Compound & Space group & System & Method & Result & experimental value \\
\hline
trigonal LiScS2 & P3m1 & - & r²SCAN & threshold energy for strong absorption (10 per micrometer) 2.845 eV; 589 nm reflectivity 23.56 %; index of refraction n for 589 nm light 2.886; optical constant k at λ = 589 nm 0.000; index of refraction n for 193 nm light 1.856; optical constant k at λ = 193 nm 1.564 & - \\
NaScS2 & P3m1 & - & PBEsol & threshold energy for strong absorption (10 per micrometer) 2.484 eV; 589 nm reflectivity 27.35 %; index of refraction n for 589 nm light 3.192; optical constant k at λ = 589 nm 0.001; index of refraction n for 193 nm light 1.591; optical constant k at λ = 193 nm 1.615 & - \\
tetragonal RbAuC2 & P4/mmm & - & r²SCAN & threshold energy for strong absorption (10 per micrometer) 2.475 eV; index of refraction n for 193 nm light 1.377; optical constant k at λ = 193 nm 0.497 & - \\
trigonal NaLiSc2S4 & P3m1 & (2,2) superlattice & mBJ & threshold energy for strong absorption (10 per micrometer) 3.199 eV; 589 nm reflectivity 19.40 %; index of refraction n for 589 nm light 2.575; optical constant k at λ = 589 nm 0.000; index of refraction n for 193 nm light 1.348; optical constant k at λ = 193 nm 1.642 & - \\
orthorhombic SnGeO4 & Cmmm & - & HSE06 & threshold energy for strong absorption (10 per micrometer) 5.292 eV; 589 nm reflectivity 9.604 %; index of refraction n for 589 nm light 1.898; optical constant k at λ = 589 nm 0.000; index of refraction n for 193 nm light 2.094; optical constant k at λ = 193 nm 0.235 & - \\
CsRbC2N2 & Pc & 2 + 2 superlattice & HSE06 & threshold energy for strong absorption (10 per micrometer) 7.480 eV; 589 nm reflectivity 4.803 %; index of refraction n for 589 nm light 1.561; optical constant k at λ = 589 nm 0.000; index of refraction n for 193 nm light 1.778; optical constant k at λ = 193 nm 0.000 & - \\
chalcopyrite copper thiogallate & - & - & BEEF-vdW & threshold energy for strong absorption (10 per micrometer) 2.004 eV; 589 nm reflectivity 31.80 %; index of refraction n for 589 nm light 3.438; optical constant k at λ = 589 nm 0.683; index of refraction n for 193 nm light 2.110; optical constant k at λ = 193 nm 1.860 & refractive index = 2.67 (chalcopyrite) \\
Ba2CPNI2 & Cm & - & HSE06 & threshold energy for strong absorption (10 per micrometer) 3.699 eV; 589 nm reflectivity 12.69 %; index of refraction n for 589 nm light 2.107; optical constant k at λ = 589 nm 0.000; index of refraction n for 193 nm light 2.291; optical constant k at λ = 193 nm 0.998 & - \\
YS2 & Immm & - & HSE06 & threshold energy for strong absorption (10 per micrometer) 3.870 eV; 589 nm reflectivity 19.90 %; index of refraction n for 589 nm light 2.610; optical constant k at λ = 589 nm 0.000; index of refraction n for 193 nm light 2.309; optical constant k at λ = 193 nm 1.952 & - \\
Cu2GeSSe2 & Cmc21 & - & r²SCAN & threshold energy for strong absorption (10 per micrometer) 1.104 eV; 589 nm reflectivity 34.28 %; index of refraction n for 589 nm light 3.195; optical constant k at λ = 589 nm 1.359; index of refraction n for 193 nm light 2.215; optical constant k at λ = 193 nm 1.581 & - \\
Be4CoAl & F-43m & - & mBJ & threshold energy for strong absorption (10 per micrometer) 0.940 eV; 589 nm reflectivity 48.62 %; index of refraction n for 589 nm light 4.114; optical constant k at λ = 589 nm 2.424; index of refraction n for 193 nm light 1.669; optical constant k at λ = 193 nm 2.471 & - \\
monoclinic BiSbNb2O8 & Cm & (1,1) superlattice & r²SCAN & threshold energy for strong absorption (10 per micrometer) 3.632 eV; 589 nm reflectivity 20.08 %; index of refraction n for 589 nm light 2.624; optical constant k at λ = 589 nm 0.000; index of refraction n for 193 nm light 2.051; optical constant k at λ = 193 nm 1.765 & - \\